We ran r2SCAN+U+rVV10 on monoclinic Ni$_2$ZrRuCl$_{12}$ in Pc and found that its crystal density is 3.30 g/cm³, its energy relative to competing phases is 14 meV/atom and its electronic DOS g(E$_F$) is 0.10 per eV per atom.
When CdCoS2 in R3m is calculated with DFT-r2SCAN, the crystal density is 4.52 g/cm³, the energy relative to competing phases is 71 meV/atom and the cohesive energy per atom is 3.52 eV atom⁻¹.
When monoclinic CuHfSnO$_5$ in P2$_1$ is calculated with r2SCAN+rVV10, the crystal density is 7.81 g/cm³, the energy relative to competing phases is 77 meV/atom and the cohesive energy per atom is 5.87 eV atom⁻¹.
We ran DFT-r2SCAN on VPt2Al3 in P21/m and found that its crystal density is 9.50 g/cm³, its energy relative to competing phases is 13 meV/atom, its cohesive energy per atom is 5.39 eV atom⁻¹ and its electronic DOS g(E$_F$) is 0.20 per eV per atom.
When AlNb3O6 in R3m is calculated with DFT-r2SCAN, the crystal density is 5.61 g/cm³, the energy relative to competing phases is 73 meV/atom, the cohesive energy per atom is 6.69 eV atom⁻¹ and the electronic DOS g(E$_F$) is 0.18 per eV per atom.
We ran DFT-r2SCAN on trigonal ScAl$_{35}$N$_{36}$ in P3m1 and found that its crystal density is 3.28 g/cm³, its energy relative to competing phases is 18 meV/atom and its cohesive energy per atom is 5.82 eV atom⁻¹.
When orthorhombic LaAuRuO$_4$ in Pbam is calculated with DFT-r2SCAN, the crystal density is 8.22 g/cm³, the energy relative to competing phases is 97 meV/atom and the cohesive energy per atom is 5.43 eV atom⁻¹.
We ran DFT-r2SCAN on ilmenite-type TiSnO$_3$ in R$\bar{3}$ and found that its crystal density is 4.43 g/cm³, its energy relative to competing phases is 11 meV/atom and its cohesive energy per atom is 5.84 eV atom⁻¹.
We ran DFT-r2SCAN on Ba2SiSb6 in C2/m and found that its crystal density is 5.37 g/cm³, its energy relative to competing phases is 94 meV/atom, its cohesive energy per atom is 3.19 eV atom⁻¹ and its electronic DOS g(E$_F$) is 0.09 per eV per atom.
When trigonal In$_7$V$_4$Se$_{14}$ in P3 is calculated with DFT-r2SCAN, the crystal density is 4.93 g/cm³, the energy relative to competing phases is 91 meV/atom, the cohesive energy per atom is 3.57 eV atom⁻¹ and the electronic DOS g(E$_F$) is 0.24 per eV per atom.
When triclinic BiP$_2$O$_6$F in P$\bar{1}$ is calculated with r2SCAN+rVV10, the crystal density is 4.14 g/cm³, the energy relative to competing phases is 16 meV/atom and the cohesive energy per atom is 5.01 eV atom⁻¹.
We ran r2SCAN+rVV10 on AgAu(OH)2 in C2 and found that its crystal density is 7.95 g/cm³, its energy relative to competing phases is 101 meV/atom and its cohesive energy per atom is 3.42 eV atom⁻¹.
When monoclinic La$_3$Ru$_2$In$_3$ in C2/m is calculated with DFT-r2SCAN, the crystal density is 7.75 g/cm³, the energy relative to competing phases is -36 meV/atom, the cohesive energy per atom is 4.49 eV atom⁻¹ and the electronic DOS g(E$_F$) is 0.48 per eV per atom.
When rock-salt CsH in Fm-3m is calculated with r2SCAN+rVV10, the crystal density is 3.58 g/cm³, the energy relative to competing phases is 6 meV/atom and the cohesive energy per atom is 1.85 eV atom⁻¹. Experimentally, it has a density of 3.41 g/cm³ (cubic) and a cohesive energy of 82.7 kcal/mol (298 K).
We ran DFT-r2SCAN on monoclinic Sc$_4$Fe$_3$CuSn$_4$ in Pm and found that its crystal density is 6.36 g/cm³, its energy relative to competing phases is 124 meV/atom, its cohesive energy per atom is 4.30 eV atom⁻¹ and its electronic DOS g(E$_F$) is 0.42 per eV per atom.
When rhombohedral Fe$_4$AlGeO$_8$ in R3 is calculated with DFT-r2SCAN, the crystal density is 5.20 g/cm³, the energy relative to competing phases is 48 meV/atom and the cohesive energy per atom is 5.36 eV atom⁻¹.